Measurements on BaF2 (fluorite, Fm-3m) find a band gap of 10.59 eV (low temperature). We ran r2SCANh on orthorhombic barium fluoride and found that its computed band gap is 8.8 eV.

When Hf4 N3 (space group I4/mmm) is calculated with DFT (r2SCAN), the resistivity at 300 K is 45 μΩ cm.

When Al1 Ni3 Zn3 (space group R-3m) is calculated with DFT (PBEsol) (remark: doubtful), the density of states within about 0.2 eV of the Fermi level is 0.349 states/eV per atom.

We ran rVV10 on BiSb3P4O4 (space group P1) (remark: without LO-TO splitting) and found that its highest zone-center phonon is 963 cm-1.

When Cd1 N2 Si1 (space group R-3m) (constrained to the CdCN<sub>2</sub> lattice) is calculated with DFT (r2SCAN), the lowest optical phonon at the zone centre (negative if imaginary) is -46.08 cm⁻¹.

When Rb3ClBr2 (space group Immm) is calculated with MACE-MPA-0 (machine-learned potential), the volume is 41 Å³/atom.

We ran DFT (r2SCAN) on Cs2PtF4Cl2 (space group I4/mmm) (-2% uniaxial strain along [001]) and found that its volume is 23 Å³/atom.

We ran DFT (r2SCAN) on Cu1 La4 Mg1 (space group P4/mmm) (remark: doubtful) and found that its density of states within about 0.2 eV of the Fermi level is 1.267 states/eV per atom.

When Bi1 S1 Sb1 Se1 Te1 (space group Cm) is calculated with r2SCAN+D3(BJ), the mean distance from Te to its 3 nearest neighbours is 2.999 Å and the mean distance from Se to its 3 nearest neighbours is 2.909 Å.

When C2 Ca1 Ni1 (space group Amm2) is calculated with DFT (LDA), the computed band gap is 0.0 eV.

When wurtzite-derived Mg<sub>2</sub>PN<sub>3</sub> ([001] axis strained uniaxially by -0.5%) is calculated with hybrid DFT (HSE06), the computed smallest direct gap is 5.826 eV.

When As2 Br1 Ca4 H1 (space group R-3m) (constrained to the Sr<sub>4</sub>As<sub>2</sub>HBr lattice) is calculated with HSEsol, the computed band gap is 2.4 eV.

When Ti3Ru (space group Fm-3m) is calculated with DFT (r2SCAN) (remark: doubtful: the cells may be in different spin or electronic states, so their differences needn't come from the stated change), the density is 6.594 g/cm³, the mean distance to the nearest neighbour is 2.715 Å, the lattice constant a is 6.270 Å and the mean distance from the Ru site to its 8 nearest neighbours is 2.715 Å.

When Al3 O6 Sc1 (space group R-3) is calculated with DFT (LDA) (remark: doubtful), the hole mass (harmonic mean over directions) is 3.883 m_e.

We ran evGW0@PBEsol on C2H3AgClN (space group P21/m) and found that its computed band gap is 5.9 eV.

When Al1 Bi3 In2 (space group Cm) is calculated with PET-OMAD-S (machine-learned potential), the volume is 28 Å³/atom.

We ran DFT (PBEsol) on TaNbMoNi (space group F-43m) and found that its volume is 15 Å³/atom.

When RbMg4P2Bi (space group R-3m) is calculated with optB86b-vdW, the electron effective mass is 0.12 m_e.

We ran rev-vdW-DF2 on C2 Hf1 N2 Ti3 (space group Pmmm) (remark: doubtful: it includes the strain energy of another functional's geometry) and found that its formation energy is -1.5 eV/atom.

We ran DFT (r2SCAN) on W3MoRu2 (space group Cmmm) and found that its density of states within about 0.2 eV of the Fermi level is 0.764 states/eV per atom.

When Cu2ZnTiS4 (space group I-42m) is calculated with N12 (remark: doubtful), the mean electronic relative permittivity is 9.910 and the long-wavelength refractive index (mean over directions) is 3.148.

We ran DFT (PBEsol) on CsLi2TeI (space group I4mm) (remark: without LO-TO splitting) and found that its highest zone-center phonon is 348 cm-1.

We ran hybrid DFT (HSE06) on Mg2 S1 Te3 Zn2 (space group Pmm2) (+3% strain along [100], no Poisson relaxation) and found that its computed smallest direct gap is 2.145 eV.

When CrB-type YGe (space group Cmcm) is calculated with DFT (PBEsol), the lowest optical phonon at the zone centre (negative if imaginary) is 108.5 cm⁻¹.